First-principles data

Mo2TiC2 in P-3m1, no. 164 was studied in linear response in r2SCAN, where its electron-phonon coupling λ in r2SCAN equals 0.43.

Within linear response in r2SCAN, ZnBe2Ti4B4 in Cmmm, no. 65 is found to have an electron-phonon coupling λ in r2SCAN of 0.25.

Sc3S4 in Cmmm, no. 65 was studied in linear response in r2SCAN, where its electron-phonon coupling λ in r2SCAN equals 0.23.

Cs2Fr2Se in R-3m, no. 166 was studied in linear response in r2SCAN, where its electron-phonon coupling λ in r2SCAN equals 0.28.